Simulation summary

We ran r²SCAN on VCrAl (C2/m) and found that its energy above hull is 48 meV/atom.

We ran r²SCAN+rVV10 on the barium magnesium antimonide BaMgSb2 (#129) and found that its energy above hull is 11 meV/atom.

When the lanthanum bismuth arsenide La6BiAs4 (#63) is calculated with r²SCAN+rVV10, the energy above hull is 0.0 meV/atom, the cohesive energy is 5.24 eV/atom, the states at Fermi level is 0.42 per eV per atom, the unenhanced Sommerfeld coefficient is 11.0 mJ/(mol K²), the density is 6.39 g/cm³ and the formation energy with spin-orbit coupling is -1.588 eV/atom.

We ran r²SCAN+rVV10 on the lanthanum aluminum oxide La3AlO (#63) and found that its energy above hull is 96 meV/atom, its cohesive energy is 5.25 eV/atom, its states at Fermi level is 0.58 per eV per atom, its unenhanced Sommerfeld coefficient is 6.80 mJ/(mol K²) and its density is 5.98 g/cm³.

We ran r²SCAN on the Zr-Pd-Pt compound Zr3Pd2Pt (#11) and found that its energy above hull is 5 meV/atom.

When the Ba-In-Ga compound BaIn11Ga (#12) is calculated with r²SCAN, the energy above hull is 69 meV/atom.

We ran r²SCAN on Y4N2S (#12) and found that its energy above hull is 117 meV/atom, its cohesive energy is 5.80 eV/atom, its states at Fermi level is 0.40 per eV per atom, its unenhanced Sommerfeld coefficient is 6.58 mJ/(mol K²) and its density is 5.07 g/cm³.

When Ba6IrSe2Br3 (C2/m) is calculated with r²SCAN+rVV10, the energy above hull is 13 meV/atom, the cohesive energy is 4.38 eV/atom, the states at Fermi level is 0.39 per eV per atom, the unenhanced Sommerfeld coefficient is 11.0 mJ/(mol K²), the density is 5.38 g/cm³ and the formation energy with spin-orbit coupling is -1.808 eV/atom.

We ran r²SCAN on the Zr-Fe-Ir-In compound ZrFeIrIn (#216) and found that its energy above hull is 132 meV/atom, its states at Fermi level is 0.35 per eV per atom and its unenhanced Sommerfeld coefficient is 3.28 mJ/(mol K²).

When the copper chromium oxide Cu2Cr2O7 (#15) is calculated with r²SCAN+U, the energy above hull is 62 meV/atom.

When La6CSb2 (Fm-3m) is calculated with r²SCAN+rVV10, the energy above hull is 92 meV/atom, the cohesive energy is 5.01 eV/atom, the states at Fermi level is 0.99 per eV per atom, the unenhanced Sommerfeld coefficient is 21.06 mJ/(mol K²) and the formation energy with spin-orbit coupling is -0.708 eV/atom.

When La4SnSb (C2/c) is calculated with r²SCAN, the energy above hull is 108 meV/atom, the cohesive energy is 4.39 eV/atom, the states at Fermi level is 0.64 per eV per atom, the unenhanced Sommerfeld coefficient is 9.00 mJ/(mol K²) and the density is 6.58 g/cm³.